Simulation summary

r2SCAN meta-GGA run on tantalum nitride in P6̄2m, gallium diffusion via vacancies, occupying the Ta lattice site, associated with a missing Ta atom (remark: not checked against measurements; activation energies built on it missed their lab check) finished: in-plane migration barrier, (001) plane = 4.44 eV, upper limit on the migration energy for diffusion in all three dimensions = 5.42 eV, highest saddle-point energy for solute jumps, relative to the most stable solute–vacancy pair = 3.96 eV
r2SCAN+rVV10 run on hydroxylated monoclinic ZrO2(001), with 7.5 bridging OH per nm², after replacing 7.5 OH per nm² by F, 1.07 nm² cell finished: ⟨q_Bader⟩, added F, CN_Zr = 2 = -0.76 e, mean F-Zr bond length for added fluorine bonded to 2 Zr = 2.135 Å
HSE06 on r2SCAN geometries run on amorphous In-Zn oxide (In:Zn = 5:1), O atom (bonded to 2 In and 1 Zn; to 3 In and 1 Zn without the defect; 2.45 Å from the defect) at interstitial H (charge +1; as a hydroxyl; nearest metals In at 2.7 Å, Zn at 2.7 Å, In at 2.8 Å, In at 2.9 Å and In at 3.2 Å) (remark: such values missed their lab check; a learned potential made the glass; includes a lasting rearrangement of the glass) finished: ¹⁷O QCC (C_Q) = 4.68 MHz
r2SCAN meta-GGA run on carbon in Fd3̄m, substitutional boron dopant complexed with a substitutional silicon dopant, charge +1, C3v symmetry, atom: the defect's B, with 3 C and 1 Si as neighbours finished: Einstein frequency along the stiffest axis (all other atoms fixed) = 1029 cm⁻¹, Einstein-oscillator wavenumber ν̃_E for one atom vibrating along its second-stiffest axis in an otherwise rigid lattice = 1023 cm⁻¹, lowest principal Einstein frequency of the atom with the rest of the lattice held fixed = 822 cm⁻¹
binary-encounter-Bethe (BEB) theory on G0W0 levels//ωB97X-D3(BJ) run on gaseous NbCl5(AsH3), name: (arsine)pentachloroniobium (remark: not checked against measurements) finished: electron-impact total ionization cross section (TICS) at 100 eV = 25.9 Å², electron-impact total ionization cross section (TICS) at 200 eV = 19.8 Å², electron-impact total ionization cross section (TICS) at 500 eV = 11.2 Å², electron-impact total ionization cross section (TICS) at 1000 eV = 6.72 Å²
r2SCAN+rVV10 run on a single S adatom on W(100) (remark: the slab's magnetism may be an artefact) finished: d_min(adatom–W) at the saddle point of the lowest-energy hopping path = 2.35 Å, adatom height at the transition state of the easiest hop, relative to the clean surface's outermost atom = 1.88 Å, Bader charge at the saddle point for the most favorable hop = -0.89 e, size of the adatom's Hirshfeld spin moment at the activated state of the easiest hop = 0.00 Bohr magnetons
r2SCAN meta-GGA run on vanadium nitride in Fm3̄m, under (111)[112̄] shear, all other stress components relaxed (remark: in r2SCAN the structure is unstable, or nearly so, even before it's strained) finished: length of the most stretched V–N bond at 38.5% shear strain = 2.312 Å, length of the most stretched V–N bond at 42% shear strain = 2.349 Å, length of the most stretched V–N bond at 45.5% shear strain = 2.389 Å, length of the most stretched V–N bond at 49% shear strain = 2.429 Å, length of the most stretched V–N bond at 52.5% shear strain = 2.471 Å, length of the most stretched V–N bond at 56% shear strain = 2.515 Å
r2SCAN+rVV10 run on N adatom on bare GaAs(110) (remark: not checked against measurements; one such structure, met by chance) finished: adsorption energy relative to the gas-phase atom after incorporation into or restructuring of the surface = -3.244 eV
rev-vdW-DF2 run on clean Co(0001), ordered monolayer of the carboxylic acid C7H5F9O2 (R-COOH → RCOO* + ½ H2, R = 1H,1H,2H,2H-perfluorohexyl), 2.72 molecules/nm², 1 per cell (remark: this kind of calculation missed its lab check; such changes were mostly too negative) finished: work function change upon coating = -0.62 eV
r2SCAN meta-GGA run on a-In–Ga–Zn–O with cation ratio In:Ga:Zn = 4:2:3, 20 O atoms (those within 4 Å of the defect) at an O vacancy with one H 3.4 Å away (charge -1; as H on metal; the missing O was bonded to 1 In, 1 Ga and 2 Zn; the metals nearest to the vacant site are In at 1.4 Å, In at 2.1 Å, In at 2.1 Å, Zn at 3.0 Å and Ga at 3.4 Å) (remark: not checked against measurements; a learned potential made the glass; metals trap two of the electrons, and in HSE06 such forms are almost never as stable as charge +1; without the cell's charged background, about 0.2 eV higher per unit of positive charge) finished: mean O 1s ΔBE (initial state, same atoms, defective minus defect-free) = -0.15 eV
harmonic transition-state theory on RPBE//rev-vdW-DF2 run on HN(CH₃)₂* → N(CH₃)₂* + H* on Al/Cu-terminated θ-CuAl₂(101) finished: log10 of the forward rate constant in s⁻¹ at 200 °C = 3.4, log10 of the forward rate constant in s⁻¹ at 300 °C = 5.1, log10 of the forward rate constant in s⁻¹ at 400 °C = 6.4, log₁₀(k_−1/s⁻¹), reverse step, per site with θ = 1 for each reacting adsorbate, T = 300 °C = 4.0, log10 of the reaction probability per gas-surface collision at 300 °C = -8.2
LAK on r2SCAN geometries run on a-GaZnO (Ga:Zn = 2:1), Ga atom (bonded to 4 O; 3.74 Å from the defect) at interstitial H (charge +1; as a hydroxyl; nearest metals Zn at 2.4 Å, Zn at 2.5 Å, Ga at 2.6 Å, Zn at 2.7 Å and Ga at 3.0 Å) (remark: such values missed their lab check; a learned potential made the glass; includes a lasting rearrangement of the glass) finished: ⁷¹Ga quadrupole coupling C_Q (eQV_zz/h) = 15.5 MHz
DD-PBE0 on HSE06 geometries run on wurtzite GaN in P63mc, As on N's site next to Mn on Ga's site, charge 0, spin 2, about C3v symmetry, nucleus: Ga with 3 N at 1.93 to 1.94 Å and 1 As at 2.30 Å, 3.86 Å from the atom with the most spin, mean of 3 alike (remark: the isotropic part lacks core polarization) finished: A_iso(⁶⁹Ga) = 9.88 MHz, axial hyperfine coupling constant b of ⁶⁹Ga (with A∥ = a + 2b) = 0.86 MHz
RPBE//r2SCAN+rVV10 run on bulk ZrF4 in C2/c, etch reaction ZrF4(s) + CH3COOH(g) → ZrF3(CH3COO)(g) + HF(g) (remark: only r2SCAN+rVV10 has a lab check's verdict) finished: overall reaction energy, normalised to the number of atoms removed = 0.71 eV
r2SCAN meta-GGA run on a-In–Ga–Zn–O with cation ratio In:Ga:Zn = 2:3:1, Zn atom (neighbours O at 1.90, 1.92, 2.01 and 2.08 Å; nearest metal Ga at 3.01 Å; 2.35 Å from the defect) at an O vacancy (charge +2; the missing O was bonded to 2 In, 1 Ga and 1 Zn; nearest metals In at 2.3 Å, Zn at 2.3 Å, In at 2.9 Å, Ga at 2.9 Å and Ga at 3.4 Å) (remark: not checked against measurements; a learned potential made the glass; without the cell's charged background, about 0.2 eV higher per unit of positive charge; with the core hole its sign may differ) finished: Zn 1s XPS binding energy shift (initial-state approximation) referenced to the mean of all Zn sites in the defect-free film = 0.05 eV, initial-state Zn 1s core-level shift (CLS) from the same atom's binding energy in the pristine structure = 0.50 eV
HISS run on Cl interstitial in amorphous In-Zn-O (In:Zn = 2:1), at a site where it sits at charge -1 as a chloride ion, Cl bonded to Zn at 2.32 Å, Zn at 2.35 Å and In at 2.60 Å, EF at the CBM, referenced to ½Cl₂ (remark: a learned potential made the glass; not checked against measurements; one site in one model; includes a lasting rearrangement of the glass) finished: formation energy at charge -1 = -0.75 eV
ωB97M-V/C-PCM//B3LYP-D4 run on the aqueous cleavage of the Si-N bond of Si(NH2)F2-NHSiH3 (a cluster model of silicon nitride) by OH⁻ with N(CH3)4⁺, 3 further explicit waters, etchant at 1 mol/L, its parts already together, associative path (remark: this method missed its lab check; ωB97M-V's Si-N barriers are far below those from measured etch rates) finished: Gibbs free energy barrier at 25 °C (largest rise from the reactants or any preceding minimum) = 70.1 kJ/mol, common logarithm of the transition-state theory (TST) rate per bond per second with 1 molar pre-associated etchant at 25 °C = 0.5
optB88-vdW//rev-vdW-DF2 run on Rh(acac)(cod) adsorbed on Rh(211) precovered with 11.2 H per nm², 1.78 nm² cell, acac: acetylacetonate, cod: 1,5-cyclooctadiene (remark: the same calculation in rev-vdW-DF2 missed its lab check on clean surfaces) finished: adsorption energy (negative values indicate binding) = -2.06 eV, change in adsorbate binding energy from the clean surface (positive = weakened, negative = strengthened) = 1.40 eV
rev-vdW-DF2 run on β-Si₃N₄(0001) with surface densities of 6.0 nm⁻² for NH₂ and 6.0 nm⁻² for NH, band of the rock of NH2 bonded to Si (one mode per cell) at the reacting site after the step N-H* + SiMe3Cl → N-SiMe3* + HCl, 1.5 nm² surface cell (remark: such values missed their lab check in r2SCAN+rVV10; the product may have lower forms) finished: band position (harmonic approximation) = 865 cm⁻¹
r2SCAN+rVV10 run on free-standing α-Al₂O₃(0001) slab (corundum, R3̄c) with 7 cation layers, indices on the 4.8×4.8×13.0 Å cell, (2×2) cell, no passivation, 2 Ca_Al and 1 V_O per 78 Å² supercell, dopants in the top cation layer (remark: not checked against measurements; the k-mesh can miss a band edge) finished: IE (dopant-side face) = 6.41 eV, ionization potential on the side away from the dopants = 5.21 eV, electron affinity Eea of the film face nearer the dopant atoms = 2.47 eV, electron affinity (EA) at the face farther from the dopants = 1.27 eV, computed energy gap (counting any surface states) = 3.94 eV
B2GP-PLYP-D3(BJ)//ωB97X-D3(BJ) run on gas-phase dissociative electron attachment e⁻ + YH(NMe2)2 → Y(NMe2)2⁻ + H (remark: not checked against measurements) finished: thermodynamic threshold (T = 0 K) = 2.27 eV
r2SCAN with semicore states run on a-In–Ga–Zn–O with cation ratio In:Ga:Zn = 2:1:3, O atom (bonded to 2 In and 1 Ga at 1.89 to 2.19 Å), pristine, quenched model 6 (remark: such values missed their lab check; a learned potential made the glass) finished: ¹⁷O QCC (C_Q) = 5.48 MHz
ωB97X-D3(BJ) run on gaseous Si(OMe)3(dmae)⁺, doublet, cation of: (2-dimethylaminoethoxy)trimethoxysilane finished: shortest central atom–ligand distance d(Si–O) = 1.611 Å, longest Si–O distance from the central atom to a ligand = 1.648 Å, Si–N distance = 3.651 Å, smallest ∠(N–Si–O) = 50 deg, widest angle at silicon between Si–N and Si–O bonds = 162 deg, O-Si-O bond angle (min.) = 104 deg
r2SCAN+rVV10//rev-vdW-DF2 run on Si₂Cl₆* dissociation to 2 SiCl₃* on the Si termination of NiSi₂(111), precovered with 15.6 Ni per nm², supercell area of 1.15 nm² (remark: not checked against measurements) finished: reaction energy with each species adsorbed separately = -2.55 eV
r2SCAN+rVV10 run on bare amorphous InGaZnO4, reaction WF6 → WF5* + F* (dissociative adsorption), 1.16 nm² cell (remark: one patch of a glass that a learned potential made; other bonds change too; so low a frequency is only rough) finished: lower bound for the imaginary frequency ν‡ at the saddle point = 29 cm⁻¹
LAK on r2SCAN geometries run on amorphous In-Ga oxide (In:Ga = 1:1), In atom (bonded to 5 O; 3.60 Å from the defect) at two interstitial H from a split H2 (charge 0; as one H on metal and a hydroxyl; the metals nearest to either H are In at 1.8 Å, Ga at 2.3 Å, In at 2.7 Å, In at 2.7 Å and In at 2.8 Å) (remark: such values missed their lab check, which had only other elements; a learned potential made the glass) finished: ¹¹⁵In C_Q = -421 MHz
HSE06 hybrid DFT run on Zn and W co-doped wurtzite GaN (37.5% and 12.5% of cation sites, respectively), no applied stress, one SQS realization with cell contents Ga₂₄Zn₁₈W₆N₄₈ (remark: not checked against measurements) finished: open-circuit LA velocity along c, vL^D = 5.96 km s⁻¹
r2SCAN-D4//ωB97X-D3(BJ) run on intermediate of the gas-phase silylation Mo(CH2CHCH2)Cp(CO)2 + Si2Cl6 → Mo(SiCl3)Cp(CO)2 + SiCl3CH2CHCH2, singlet, whose only reacting bonds are the old Mo-C and the new Mo-Si, off the path (remark: not checked against measurements) finished: enthalpy relative to the separated reactants at 298 K = 96.6 kJ/mol
r2SCAN meta-GGA run on GaP (F-43m) with C replacing 1.56% of the P atoms (3.9×10²⁰ cm⁻³), without spin-orbit coupling, periodic arrangement of neutral dopant atoms, undoped bulk r2SCAN cell dimensions (remark: the same calculation in HSE06 missed its lab check) finished: rigid-band m*_opt of the dopant-free host at matched hole concentration = 0.440 mₑ, unscreened ħω_p (undoped host, rigid bands, same hole concentration) = 1.10 eV
r2SCAN meta-GGA run on Mg on Ga's site with added H near the interface of Si3N4 on the polar faces of GaN, 3.2 Å into the GaN from its (0001) gallium-face interface with Si₃N₄ (interface 1) (remark: one site in one model; its depth differs with its charge; not checked against measurements) finished: E_pass (vs. H₂ molecules, EF at GaN midgap, exothermic if negative) = -1.21 eV
RPBE on rescaled r2SCAN geometries run on molybdenum mononitride in Pnma, boron diffusing interstitially, in its equilibrium configuration B kicks out a host N atom and occupies its site (remark: not checked against measurements) finished: diffusion barrier in the (100) plane without zero-point correction = 1.31 eV, migration energy Em within the (100) plane including r2SCAN ZPE = 1.30 eV
rev-vdW-DF2 run on bare tetragonal SrTiO3(001), SrO-ended, ordered monolayer of the phosphonic acid C12H27O3P (R-PO(OH)2 → RPO3H* + H*, R = dodecyl, H* on a surface anion), 4.95 molecules/nm², 3 per cell finished: N_gauche in the tails = 0 per cell, mean count of surface attachment bonds = 4 per molecule, mean bond length between adsorbate O and surface Sr = 2.74 Å